Computed values

We ran r2SCAN on Hf_Zr (site 1 of 2) in zirconium tantalum carbide (Zr3Ta4C7) [C2/m] (1 in 9) and found that its electronic DOS in a window of about ±0.4 eV centered on the Fermi energy is 0.251 states/eV per atom. We ran HSE06 on hafnium germanide (Hf2Ge) [I4/mcm] and found that its electronic DOS in a window of about ±0.4 eV centered on the Fermi energy is 0.294 states/eV per atom. When Co substituting for Mn in Mn2B [I4/mcm] (1 in 16) is calculated with OFR2 (remark: doubtful), the electronic DOS in a window of about ±0.4 eV centered on the Fermi energy is 0.760 states/eV per atom, the spin polarisation in the vicinity of the Fermi level is 9.54 %, the total magnetic moment per cell is 0.608 μ_B and the max. atomic spin moment m_s is 1.858 μ_B. When N substituting for S (next to 2 Mo and 1 Ta) in a sheet of TaMoS2Se2 (1 in 12) is calculated with PBEsol (remark: doubtful: the cell isn't fully relaxed), the electronic DOS in a window of about ±0.4 eV centered on the Fermi energy is 0.540 states/eV per atom. We ran r2SCAN on Ag_Mg in MgWPt2 intermetallic [P4/mmm] (1 in 8) and found that its electronic DOS in a window of about ±0.4 eV centered on the Fermi energy is 0.462 states/eV per atom. We ran LDA on v_Ir^0 (site 3 of 4) in zirconium tantalum iridium silicide (ZrTa3Ir4Si4) [Pm] (24-atom cell) and found that its electronic DOS in a window of about ±0.4 eV centered on the Fermi energy is 0.453 states/eV per atom. When barium gold copper arsenide (Ba2Au3CuAs4) [C222] is calculated with vdW-DF-cx, the electronic DOS in a window of about ±0.4 eV centered on the Fermi energy is 0.362 states/eV per atom. When Pd12Au3Bi [P4/mmm] is calculated with SCAN+rVV10, the electronic DOS in a window of about ±0.4 eV centered on the Fermi energy is 1.086 states/eV per atom. When v_Ta^0 (site 2 of 3) in HfTa5W6 intermetallic [C2/m] (24-atom cell) is calculated with r2SCAN+SOC, the electronic DOS in a window of about ±0.4 eV centered on the Fermi energy is 0.917 states/eV per atom. We ran optB88-vdW on cobalt vanadium sulfide (CoV2S4) [C2/m] and found that its electronic DOS in a window of about ±0.4 eV centered on the Fermi energy is 0.642 states/eV per atom. When v_Ni^0 in RhNiAuIn intermetallic [F-43m] (32-atom cell) is calculated with HSEsol, the electronic DOS in a window of about ±0.4 eV centered on the Fermi energy is 0.291 states/eV per atom. When a neutral Ru vacancy in RuPtNi2Al2 [P4mm] (24-atom cell) is calculated with v2-sregTM, the electronic DOS in a window of about ±0.4 eV centered on the Fermi energy is 0.769 states/eV per atom. We ran SOGGA11 on Zr_W (site 1 of 2) in TiTaW2Co12 intermetallic [Amm2] (1 in 4) and found that its electronic DOS in a window of about ±0.4 eV centered on the Fermi energy is 1.100 states/eV per atom. When Ga_Pt (site 2 of 5) in Pt5Cu7 intermetallic [P3m1] (20% Ga) is calculated with HSE12s, the electronic DOS in a window of about ±0.4 eV centered on the Fermi energy is 0.309 states/eV per atom. When La2Ni2Sn intermetallic [P2/m] is calculated with r2SCAN, the electronic DOS in a window of about ±0.4 eV centered on the Fermi energy is 0.734 states/eV per atom. When a two-dimensional crystal of tantalum selenide (Ta5Se2) is calculated with PBEsol, the electronic DOS in a window of about ±0.4 eV centered on the Fermi energy is 0.659 states/eV per atom. We ran LDA on Ta_Y in Mg3Y3Ir2Zn intermetallic [P31m] (1 in 9) and found that its electronic DOS in a window of about ±0.4 eV centered on the Fermi energy is 0.668 states/eV per atom. We ran HISS on Sc substituting for Cu in Ba2CuO3 [Immm] (1 in 5) (remark: doubtful: a missing or small moment may come from starting with too little spin, or none) and found that its electronic DOS in a window of about ±0.4 eV centered on the Fermi energy is 0.100 states/eV per atom. We ran PBEsol on v_N^0 in cubic inverse perovskite Ba3SnN (40-atom cell) (remark: doubtful) and found that its electronic DOS in a window of about ±0.4 eV centered on the Fermi energy is 0.905 states/eV per atom. When Sn_Bi in platinum bismuth selenide (Pt2BiSe3) [R-3m] (1 in 4) is calculated with OFR2, the electronic DOS in a window of about ±0.4 eV centered on the Fermi energy is 0.430 states/eV per atom. We ran HSE06 on Pt_Pd (6-fold site) in Pd7ZnAs2Te2 [C2/m] (1 in 28) and found that its electronic DOS in a window of about ±0.4 eV centered on the Fermi energy is 0.322 states/eV per atom. When v_As^0 (site 2 of 2) in Ga5NAs4 [Imm2] (30-atom cell) is calculated with PBEsol, the electronic DOS in a window of about ±0.4 eV centered on the Fermi energy is 0.119 states/eV per atom. We ran r2SCAN on v_Te^0 (5-fold site) in calcium lanthanum telluride (CaLa6Te8) [I4/mmm] (30-atom cell) and found that its electronic DOS in a window of about ±0.4 eV centered on the Fermi energy is 0.527 states/eV per atom. When LaYBi intermetallic [I4/mmm] is calculated with r2SCAN+SOC, the electronic DOS in a window of about ±0.4 eV centered on the Fermi energy is 0.919 states/eV per atom. We ran PBEsol on Zr substituting for Hf in Hf2NbMo3 [R-3m] (1 in 8) and found that its electronic DOS in a window of about ±0.4 eV centered on the Fermi energy is 0.712 states/eV per atom. We ran PBEsol on Pd substituting for Pt (site 2 of 3) in RhPt3Zn4 [P4/mmm] (16.7% Pd) and found that its electronic DOS in a window of about ±0.4 eV centered on the Fermi energy is 0.250 states/eV per atom. When Sn_Al in cubic Laves phase terbium dialuminide (1 in 16) is calculated with PBEsol, the electronic DOS in a window of about ±0.4 eV centered on the Fermi energy is 2.383 states/eV per atom, the spin polarisation in the vicinity of the Fermi level is -79.62 %, the total magnetic moment per cell is 49.27 μ_B and the max. atomic spin moment m_s is 6.033 μ_B. When HfTa3Mn2Au18 [I4mm] is calculated with PBEsol, the electronic DOS in a window of about ±0.4 eV centered on the Fermi energy is 1.028 states/eV per atom, the spin polarisation in the vicinity of the Fermi level is -15.47 %, the max. atomic spin moment m_s is 4.262 μ_B and the ΔH_mix relative to Hf2MnAu9 (P4/mmm) and Ta2MnAu9 (P4/mmm) is -0.782 meV atom⁻¹. When a neutral W vacancy (next to 4 S and 2 Se) in NbW4S8Se2 [Cm] (30-atom cell) is calculated with GFN1-xTB (tight binding), the electronic DOS in a window of about ±0.4 eV centered on the Fermi energy is 0.480 states/eV per atom. When Ta2NbW5Ge2Si14 [P4mm] (far pair) is calculated with PBEsol, the electronic DOS in a window of about ±0.4 eV centered on the Fermi energy is 0.234 states/eV per atom and the defect–defect interaction energy (negative if attractive) is -0.021 eV. We ran r2SCAN on calcium copper germanide (Ca2Cu3Ge) [P6_3/mmc] and found that its electronic DOS in a window of about ±0.4 eV centered on the Fermi energy is 0.399 states/eV per atom. When In substituting for Zn in Sc4RhNi2Zn [R-3m] (1 in 4) is calculated with BEEF-vdW, the electronic DOS in a window of about ±0.4 eV centered on the Fermi energy is 0.731 states/eV per atom.